amorphous Al<sub>2</sub>O<sub>3</sub> bearing 7.2 OH groups per square nanometer, O atom (bonded to H and C, and to Al of the surface) of intact adsorbed EtOH, surface coverage 0.90 nm⁻² | r2SCAN ΔSCF on r2SCAN+rVV10 geometries (remark: not checked against measurements; one small patch, and a learned potential made the glass; the surface is metastable, as it has a lower form) | core-level O 1s binding-energy shift (relative to O bonded to H and C in gaseous EtOH): 0.95 eV | initial-state part of the O 1s shift (relative to O bonded to H and C in gaseous EtOH): 2.24 eV | final-state (screening) part of the O 1s shift (relative to O bonded to H and C in gaseous EtOH): -1.29 eV
AlN(10-10) (clean surface), O atom (in ClMoO2; bonded to Mo) of the adsorbed product of the step MoO2Cl2 → MoO2Cl* + Cl*, surface coverage 1.08 nm⁻² | r2SCAN ΔSCF on r2SCAN+rVV10 geometries (remark: not checked against measurements; the product may have lower forms) | O 1s CLS vs. Mo-bonded O in gas-phase MoO<sub>2</sub>Cl<sub>2</sub>: -2.77 eV | O 1s initial-state shift vs. Mo-bound O in MoO<sub>2</sub>Cl<sub>2</sub>(g): -1.20 eV | screening contribution to the O 1s binding energy shift with respect to O bound to Mo in gaseous MoO<sub>2</sub>Cl<sub>2</sub>: -1.57 eV
amorphous In-Ga-Zn-O (In:Ga:Zn = 2:3:1), O atom (neighbours Zn at 1.97 Å (which has 4 O), In at 2.10 Å (5 O), In at 2.29 Å (7 O), In at 2.34 Å (6 O); 2.83 Å from the defect) at interstitial H (charge -1; as H on metal; nearest metals Ga at 1.6 Å, In at 2.2 Å, Ga at 3.0 Å, Zn at 3.0 Å and Ga at 3.3 Å) | LAK ΔSCF on r2SCAN geometries (remark: not checked against measurements; a learned potential made the glass; usually not the lowest form at this charge; includes a lasting rearrangement of the glass; without the cell's charged background, about 0.2 eV higher per unit of positive charge) | O 1s binding energy relative to the average for oxygen in the defect-free film: -1.26 eV
cuprite cuprous oxide, O vacancy defect paired with a substitutional N impurity at the O site, charge -1, atom: O with 4 Cu at 1.84 to 1.95 Å, 3.4 Å from the defect | HSE06 ΔSCF on r2SCAN geometries (remark: such values missed their lab check) | O 1s XPS chemical shift relative to the defect-free host: -0.83 eV
α-cristobalite SiO2(101) with 4.9 single silanols per nm², O atom (in C6H19BHfN3O2; bonded to H and B; accepting an H bond from O) of the adsorbed product of the step B-O-H* + Hf(NMe2)4 → B-O-Hf(NMe2)3* + HNMe2 (earlier: BCl3 binds at O-H and loses Cl as HCl, then H2O replaces the grafted group's Cl with OH, releasing HCl (twice)), coverage 0.61 per nm² | r2SCAN ΔSCF on r2SCAN+rVV10 geometries (remark: not checked against measurements; the product may have lower forms) | O 1s binding energy shift relative to O bonded to 2 H in gas-phase H<sub>2</sub>O: -1.06 eV | initial-state component of the O 1s binding energy shift with respect to O coordinated by 2 H atoms in gaseous H<sub>2</sub>O: 0.95 eV | final-state relaxation contribution to the O 1s chemical shift from oxygen bonded to 2 hydrogen atoms in the free H<sub>2</sub>O molecule: -2.01 eV
a-InGaO (In:Ga = 2:1), O atom (neighbours Ga at 1.86 Å (which has 4 O), Ga at 1.92 Å (4 O), Ga at 1.95 Å (5 O)), defect-free, melt-quenched sample 1 | LAK ΔSCF on r2SCAN geometries (remark: not checked against measurements; a learned potential made the glass) | O 1s binding energy relative to the average for oxygen in the defect-free film: 0.91 eV
InGaZnO<sub>4</sub> in a low-density amorphous state at 4.75 g/cm³, O atom (neighbours Ga at 1.81 Å (which has 4 O), Zn at 1.89 Å (4 O), Zn at 1.93 Å (4 O)), defect-free, melt-quenched sample 8 | LAK ΔSCF on r2SCAN geometries (remark: not checked against measurements; a learned potential made the glass) | O 1s binding energy relative to the average for oxygen in the defect-free film: -0.46 eV
amorphous In-Ga-Zn oxide (In:Ga:Zn = 4:1:1), O atom (of a hydroxyl; neighbours In at 2.24 Å (which has 6 O), In at 2.25 Å (6 O), In at 2.46 Å (5 O); H at 0.972 Å; 0.97 Å from the defect) at an O vacancy holding two H (charge +2; as one H on metal and a hydroxyl; the missing O was bonded to 4 In; nearest metals In at 2.1 Å, In at 2.2 Å, In at 2.3 Å, In at 2.7 Å and In at 3.6 Å) | LAK ΔSCF on r2SCAN geometries (remark: a learned potential made the glass; includes a lasting rearrangement of the glass; without the cell's charged background, about 0.2 eV higher per unit of positive charge) | O 1s binding energy relative to the average for oxygen in the defect-free film: 1.96 eV